Calculated properties

β-Ga₂O₃ (C2/m), N(O)-Ca(Ga) complex, charge +3, spin 1/2, on the O site with 3 Ga at a mean 1.91 Å and the Ga site with 6 O at a mean 2.00 Å, about C1 symmetry, nucleus: Ca with 5 O at 2.13 to 2.33 Å, part of the defect, 3.39 Å from the atom with the most spin | DD-PBE0 on HSE06 geometries | ⁴³Ca quadrupolar coupling constant CQ -8.44 MHz | N↑ − N↓ in the atom's Voronoi cell 0.003 electrons